Calculated properties

Within LAK on r²SCAN geometries, an O atom (bonded to 3 Ga at 1.86 to 1.95 Å) in amorphous In-Ga oxide (In:Ga = 1:2) (defect-free, quenched sample 6) (remark: such values missed their lab check; a learned potential made the glass) is found to have a nuclear quadrupole coupling constant C_Q of ¹⁷O of 5.51 MHz.
gaseous BBr3 (name: boron tribromide) was studied in binary-encounter-Bethe (BEB) theory on G0W0 levels//ωB97X-D3(BJ) (remark: not checked against measurements), where its total cross section for ionization by electron impact at 12 eV equals 0.513 Å², its total cross section for ionization by electron impact at 15 eV equals 2.73 Å², its total cross section for ionization by electron impact at 20 eV equals 6.43 Å², its total cross section for ionization by electron impact at 30 eV equals 10.9 Å², its total cross section for ionization by electron impact at 50 eV equals 13.9 Å² and its total cross section for ionization by electron impact at 70 eV equals 14.1 Å².
A Cd atom occupying a Zr lattice site in m-O$_2$Zr (net magnetization 2 μB (q = +2), 1 μB (q = +1)) was studied in DFT-r2SCAN (remark: the same atoms are lower as another defect; one charge would lose its carrier to a band; depends on the cell's size; from an extrapolated curve; such values missed their lab check), where its structural relaxation energy of the q = +2 state from the atomic positions of the q = +1 state equals 0.31 eV and its Huang–Rhys factor in charge state +2, starting from the geometry of charge state +1 equals 4.4.
An In atom (bonded to 5 O; to 6 O without the defect; 3.86 Å from the defect) at interstitial H (charge -1; as a hydroxyl; nearest metals Zn at 2.4 Å, Zn at 2.5 Å, In at 2.9 Å, Zn at 3.0 Å and In at 3.1 Å) in amorphous ternary oxide containing indium and zinc in a mole ratio of 1 to 2 was studied in HSE06 on r²SCAN geometries (remark: such values missed their lab check, which had only other elements; a learned potential made the glass; it may ionize in a larger cell; metals trap two of the electrons, and in HSE06 such forms are almost never as stable as charge +1; includes a lasting rearrangement of the glass), where its ¹¹⁵In nuclear quadrupole coupling constant (C_Q) equals 166 MHz.